Computed values

ωB97M-V//ωB97X-D3(BJ) predicts that the gas-phase dissociation AlH(NEt2)⁻ → AlH + NEt2⁻ (remark: not checked against measurements) has a dissociation energy D_0 of 2.76 eV.
ωB97M-V//ωB97X-D3(BJ) gives the gas-phase dissociation Mo(NtBu)2Me⁻ → Mo(NtBu)2 + CH3⁻ (remark: not checked against measurements; a ground state's spin is unsure) a dissociation energy D_0 of 4.16 eV.
ωB97M-V//ωB97X-D3(BJ) gives the gas-phase dissociation Ru(allyl)(CO)2⁺ → Ru(allyl)(CO)⁺ + CO (remark: not checked against measurements) a dissociation energy D_0 of 1.64 eV.
ωB97M-V//ωB97X-D3(BJ) gives the gas-phase dissociation CH2=C=O⁻ → CHCO⁻ + H (parent molecule: ketene) (remark: not checked against measurements; the ion is at best metastable) a dissociation energy D_0 of 1.95 eV.
ωB97M-V//ωB97X-D3(BJ) gives the gas-phase dissociation SnEtCl3⁺ → SnCl3 + C2H5⁺ (remark: not checked against measurements) a dissociation energy D_0 of 0.91 eV.
ωB97M-V//ωB97X-D3(BJ) predicts that the gas-phase dissociation BF3(PMe3)⁺ (in loosely held pieces) → BF3 + PMe3⁺ (remark: not checked against measurements) has a dissociation energy D_0 of 0.13 eV.
ωB97M-V//ωB97X-D3(BJ) gives the gas-phase reaction RuO₃⁻ → RuO₂ + O⁻ (remark: not checked against measurements; unsure, as CCSD(T) disagrees) a dissociation energy D_0 of 5.58 eV.
ωB97M-V//ωB97X-D3(BJ) gives the gas-phase fragmentation pathway [AsH]⁺ → [H]⁺ + As (remark: not checked against measurements) a dissociation energy D_0 of 6.80 eV.
ωB97M-V//ωB97X-D3(BJ) gives the gas-phase dissociation PFCl⁻ → PCl⁻ + F (remark: not checked against measurements) a dissociation energy D_0 of 4.97 eV.
ωB97M-V//ωB97X-D3(BJ) gives the gas-phase dissociation AlMe(CF3)⁻ → Al(CF3)⁻ + CH3 (remark: not checked against measurements) a dissociation energy D_0 of 2.99 eV.
ωB97M-V//ωB97X-D3(BJ) gives the gas-phase dissociation TeCl(NEtMe)⁻ → TeCl + NEtMe⁻ (remark: not checked against measurements) a dissociation energy D_0 of 2.84 eV.
ωB97M-V//ωB97X-D3(BJ) predicts that the gas-phase dissociation OsBr2⁻ → OsBr + Br⁻ (remark: not checked against measurements; includes a large, rough spin-orbit shift) has a dissociation energy D_0 of 3.12 eV.
ωB97M-V//ωB97X-D3(BJ) gives the gas-phase reaction YCl₂(SH)⁻ → YCl₂ + SH⁻ (remark: not checked against measurements) a dissociation energy D_0 of 3.14 eV.
ωB97M-V//ωB97X-D3(BJ) predicts that the reaction GeH₂Br₂⁺(g) → GeH₂Br⁺(g) + Br(g) (remark: not checked against measurements) has a dissociation energy D_0 of 1.11 eV.
ωB97M-V//ωB97X-D3(BJ) gives the reaction GaHCl⁺(g) → GaCl⁺(g) + H(g) (remark: not checked against measurements) a dissociation energy D_0 of 3.34 eV.
ωB97M-V//ωB97X-D3(BJ) gives the gas-phase fragmentation of TaCl₄Br⁺ to Br⁺ and neutral TaCl₄ (remark: not checked against measurements) a dissociation energy D_0 of 4.67 eV.
ωB97M-V//ωB97X-D3(BJ) predicts that the gas-phase dissociation Cu(acac)2⁻ → Cu(acac) + acac⁻ (acac: acetylacetonato) (remark: not checked against measurements) has a dissociation energy D_0 of 1.59 eV.
ωB97M-V//ωB97X-D3(BJ) predicts that the gas-phase fragmentation of IrO₂Br⁺ to O⁺ and neutral IrOBr (remark: not checked against measurements) has a dissociation energy D_0 of 8.22 eV.
ωB97M-V//ωB97X-D3(BJ) gives the gas-phase reaction CFClBr₂⁻ → CFClBr + Br⁻ (remark: not checked against measurements) a dissociation energy D_0 of 0.52 eV.
ωB97M-V//ωB97X-D3(BJ) gives the gas-phase dissociation GeH2(NMe2)⁺ → GeH2 + NMe2⁺ (remark: not checked against measurements; a ground state's spin is unsure; the ion is taken intact, though it has a lower isomer) a dissociation energy D_0 of 4.37 eV.
ωB97M-V//ωB97X-D3(BJ) predicts that the LaF₂⁻ + F dissociation channel of isolated LaF₃⁻ (remark: not checked against measurements) has a dissociation energy D_0 of 6.53 eV.
ωB97M-V//ωB97X-D3(BJ) gives the gas-phase dissociation MnI(CO)2⁺ → Mn(CO)2 + I⁺ (remark: not checked against measurements; includes a large, rough spin-orbit shift) a dissociation energy D_0 of 6.64 eV.
ωB97M-V//ωB97X-D3(BJ) predicts that the gas-phase dissociation SiHF2⁻ → SiHF + F⁻ (remark: not checked against measurements) has a dissociation energy D_0 of 3.52 eV.
ωB97M-V//ωB97X-D3(BJ) predicts that the gas-phase dissociation LaCl3(OH2)⁺ → LaCl3⁺ + H2O (remark: not checked against measurements) has a dissociation energy D_0 of 1.36 eV.
ωB97M-V//ωB97X-D3(BJ) predicts that the gas-phase dissociation C5F12⁺ → n-C4F9 + CF3⁺ (parent molecule: perfluoropentane) (remark: not checked against measurements) has a dissociation energy D_0 of 1.03 eV.
ωB97M-V//ωB97X-D3(BJ) gives the gas-phase dissociation Ir(CO)(CNMe)⁻ → Ir(CNMe)⁻ + CO (CNMe: methyl isocyanide) (remark: not checked against measurements; unsure, as CCSD(T) disagrees; includes a large, rough spin-orbit shift) a dissociation energy D_0 of 2.75 eV.
ωB97M-V//ωB97X-D3(BJ) gives the gas-phase dissociation GeMe3(Me-amd)⁺ → GeMe2(Me-amd)⁺ + CH3 (Me-amd: N,N'-dimethylacetamidinato) (remark: not checked against measurements) a dissociation energy D_0 of 0.50 eV.
ωB97M-V//ωB97X-D3(BJ) gives the TaFCl⁻ + Cl dissociation channel of isolated TaFCl₂⁻ (remark: not checked against measurements; a ground state's spin is unsure) a dissociation energy D_0 of 4.56 eV.
ωB97M-V//ωB97X-D3(BJ) predicts that the gas-phase dissociation SiMe3(CH2Ph)⁺ → SiMe3⁺ + CH2Ph (remark: not checked against measurements) has a dissociation energy D_0 of 1.67 eV.
ωB97M-V//ωB97X-D3(BJ) predicts that the CrF₃⁻ + F dissociation channel of isolated CrF₄⁻ (remark: not checked against measurements) has a dissociation energy D_0 of 4.73 eV.
ωB97M-V//ωB97X-D3(BJ) gives the gas-phase dissociation MeSH⁺ → CH3 + SH⁺ (parent molecule: methanethiol) (remark: not checked against measurements) a dissociation energy D_0 of 4.22 eV.
ωB97M-V//ωB97X-D3(BJ) predicts that the gas-phase dissociation HCNH⁺ → HNC⁺ + H (parent molecule: iminomethyl radical) (remark: not checked against measurements) has a dissociation energy D_0 of 6.48 eV.